First-principles data

The band of the C-O stretch of O bonded to C and W (mixed with the umbrella of CH3 bonded to C; the lower in wavenumber of 2 such; 2 modes per cell) at the reacting site after the step Ru(dmbd)(CO)3 → Ru(dmbd)(CO)2* + CO* (dmbd = 2,3-dimethylbutadiene) on bare W(110) (1.1 nm² cell) was studied in r2SCAN+rVV10 (remark: not checked against measurements; the product may have lower forms), where its infrared intensity (per cell, field normal to the surface) equals 5.8 km/mol.
Within r2SCAN+rVV10, the band of the bend of NH bonded to Ga and Si (the higher in wavenumber of 2 such; one mode per cell) at the reacting site after the step N-H* + SiMe3(NMe2) → N-SiMe3* + HNMe2 on GaN(10-10), with one NH2 on each top Ga and one H on each top N (1.0 nm² cell) (remark: not checked against measurements; the product may have lower forms) is found to have an infrared intensity (per cell, field normal to the surface) of 33 km/mol.
The band of the bend of OH bonded to two Al (the 3rd highest in wavenumber of 4 such; 4 modes per cell) at the reacting site after the step O-H* + MoCl5 → O-MoCl4* + HCl on hydroxylated α-Al$_2$O$_3$(0001) with a bridging OH density of 15.3 nm⁻² (1.4 nm² cell) was studied in DFT-PBEsol (remark: not checked against measurements; the product may have lower forms), where its infrared intensity (per cell, field normal to the surface) equals 83 km/mol.
Within rev-vdW-DF2, the band of the wag of CH2 bonded to three Ru (one mode per cell) at the reacting site after the step Me* → CH2* + H* (earlier: Me is adsorbed alone) on bare Ru(0001) (1.0 nm² cell) (remark: not checked against measurements; the product may have lower forms) is found to have an infrared intensity (per cell, field normal to the surface) of 0.0 km/mol.
Within DFT-PBEsol, the band of the antisymmetric C-H stretch of CH2 bonded to C and Zn (one mode per cell) at the reacting site after the step O-SiMe3* + ZnEt2 → O-ZnEt* + SiMe3Et (earlier: SiMe3(NMe2) binds at O-H and loses NMe2 as HNMe2) on hydroxylated (101) face of α-cristobalite SiO$_2$ with 4.9 OH nm⁻² present as single silanols (1.6 nm² cell) (remark: not checked against measurements; the product may have lower forms) is found to have an infrared intensity (per cell, field normal to the surface) of 1.2 km/mol.
The band of the wag of SiH2 bonded to N and O (mixed with the scissor of SiH2 bonded to N and O; one mode per cell) at the reacting site before the step O-SiH2(NEt2)* + H2O → O-SiH2(OH)* + HNEt2 (earlier: SiH2(NEt2)2 binds at O-H and loses NEt2 as HNEt2) on amorphous InGaZnO$_4$ slab bearing 6.9 OH per square nanometer of surface (1.2 nm² cell) was studied in rev-vdW-DF2 (remark: not checked against measurements; one small patch, and a learned potential made the glass), where its infrared intensity (per cell, field normal to the surface) equals 0.3 km/mol.
The band of the bend of CH bonded to two C and Ir (the 2nd highest in wavenumber of 5 such; one mode per cell) at the reacting site after the step RuCp2 → Ru(C5H5)* + C5H5* on uncovered (111) face of iridium (1.0 nm² cell) was studied in DFT-PBEsol (remark: not checked against measurements; the product may have lower forms), where its infrared intensity (per cell, field normal to the surface) equals 0.0 km/mol.
The band of the symmetric Mo-N stretch of N bonded to two C and two Mo (mixed with the motion of the slab's own bonds; one mode per cell) at the reacting site before the step NMe2* → MeN=CH2* + H* (earlier: NMe2 is adsorbed alone) on bare Mo(110) (1.1 nm² cell) was studied in DFT-PBEsol (remark: not checked against measurements), where its infrared intensity (per cell, field normal to the surface) equals 1.8 km/mol.
Within DFT-PBEsol, the band of the antisymmetric deformation of CH3 bonded to N (3 modes per cell) at the reacting site after the step SiMe3(NMe2) → SiMe3* + NMe2* on GaAs(110) (bare) (1.4 nm² cell) (remark: not checked against measurements; the product may have lower forms) is found to have an infrared intensity (per cell, field normal to the surface) of 2.9 km/mol.
Within HSE06-D3(BJ), the band of the O-H stretch of OH bonded to Al (one mode per cell) at the reacting site after the step O-H* + HfCl4 → O-HfCl3* + HCl on AlN(10$\bar{1}$0) slab with a single H adsorbed on every top-layer N and a single OH on every top-layer Al (0.9 nm² cell) (remark: not checked against measurements; this method's intensities are noisy here, and weak ones by twofold or more; the product may have lower forms) is found to have an infrared intensity (per cell, field normal to the surface) of 42 km/mol.
The band of the C-C stretch of CH3 bonded to C (mixed with the N-C stretch of CH3 bonded to N; the highest in wavenumber of 3 such; one mode per cell) at the reacting site after the step O-H* + Hf(NEtMe)4 → O-Hf(NEtMe)3* + HNEtMe on Ge(100)-(2×1) with 0.5 ML OH and 0.5 ML H (one of each on every dimer, OH all on one side of the row) (1.3 nm² cell) was studied in r2SCAN+rVV10 (remark: not checked against measurements; the product may have lower forms), where its infrared intensity (per cell, field normal to the surface) equals 1.7 km/mol.
The band of the Si-N stretch of N bonded to two C and Si (mixed with the symmetric N-C stretch of CH3 bonded to N; one mode per cell) at the reacting site after the step SiMe3(NMe2) → SiMe3* + NMe2* on bare Si(100), with buckled dimers (p(2×2)) (1.2 nm² cell) was studied in DFT-PBEsol (remark: not checked against measurements; the product may have lower forms), where its infrared intensity (per cell, field normal to the surface) equals 3.6 km/mol.